[PBEsol] Li2CaGeSe4 [I-42m]: calculated density = 4.083 g cm⁻³, average nearest-neighbor distance = 2.504 Å, a-axis length = 6.886 Å, c = 7.589 Å, Ca-site bond length averaged over the 8 nearest neighbours = 3.173 Å
[PBEsol] D03 Fe3Ge: mL (most magnetic element) = 0.031 Bohr magnetons
[HSE06] Pb2TaO4 [I4/mmm]: formation energy from the elements = -1.71 eV per atom
[MACE-MPA-0 (machine-learned potential)] Mn4CoNi15 [P4/mmm]: arithmetic mean of the Voigt and Reuss shear moduli = 100.7 GPa, E_VRH = 257.5 GPa, elastic tensor component C11 = 287.8 GPa, elastic tensor component C12 = 148.4 GPa, elastic tensor component C13 = 147.2 GPa, elastic tensor component C33 = 288.1 GPa
[PBEsol] Li3AgY4Se8 [P-3m1]: B0 = 49 GPa
[PET-OMat-S+D3(BJ) (machine-learned potential)] BiN2F5 [Immm], (100)-plane biaxial strain: -1.5%: strain energy per atom = 0.413 meV atom⁻¹, half-trace of the in-plane stress tensor (compression negative) = -0.232 GPa
[HSE06] Ca3CdZn2N2As2 [Pm]: mean atomic volume = 18.9 Å^3/atom
[GW (G₀W₀@r2SCAN)] KLiCd3O4 [Cm]: theoretical Eg (direct) = 1.871 eV
[SevenNet-l3i5 (machine-learned potential)] V5W3 [P4/mmm]: mean atomic volume = 14.3 Å^3/atom
[HSE06] Hf3Zr2MnGaSb2 [Amm2], spins antiparallel between neighbouring (001) planes: density of states within about 0.4 eV of the Fermi energy = 0.346 states/eV per atom, max. atomic spin moment ms = 4.469 Bohr magnetons, ΔE vs. FM start = -8.60 meV per Mn atom
[HSE06] Sr2ZrTiO6 [Fm-3m] (remark: doubtful: it includes the strain energy of another functional's geometry): formation energy from the elements = -3.33 eV per atom
[HSE06] NbNi3Si2 [C2/m]: mean atomic volume = 12.3 Å^3/atom